First-principles data

Formula	Symmetry	System	Method	Remark	Isotropic ¹¹⁵In hyperfine coupling a [MHz]	Axial ¹¹⁵In hyperfine coupling b (A∥ = a + 2b) [MHz]
bixbyite In2O3	Ia-3	N at an interstitial site (N_i), charge +2, spin 1/2, about C1 symmetry, nucleus: In with 5 O at 2.11 to 2.16 Å, 3.28 Å from the atom with the most spin	DD-PBE0 on HSE06 geometries	the isotropic part lacks core polarization	40.8	2.63